Computed values

r2SCAN predicts that La2Pd3PtGe4 [P-4m2] has an elastic constant C11 of 181 GPa, an elastic constant C12 of 64.4 GPa, an elastic constant C13 of 109 GPa, an elastic constant C33 of 164 GPa, an elastic constant C44 of 49.1 GPa and an elastic constant C66 of 20.7 GPa.
r²SCAN+rVV10 gives monoclinic BaAl2SnS6 [C2/c, monoclinic] an elastic constant C46 of 10.2 GPa.
r2SCAN gives Mg4Ag2Au [R-3m] an elastic constant C11 of 110 GPa, an elastic constant C12 of 48.4 GPa, an elastic constant C13 of 32.4 GPa, an elastic constant C33 of 103 GPa, an elastic constant C44 of 30.1 GPa and an elastic constant C14 of -4.1 GPa.
r2SCAN gives tetragonal MgNiAu2 [I-4m2, tetragonal] an elastic constant C11 of 170 GPa, an elastic constant C12 of 126 GPa, an elastic constant C13 of 113 GPa, an elastic constant C33 of 192 GPa, an elastic constant C44 of 53.7 GPa and an elastic constant C66 of 75.3 GPa.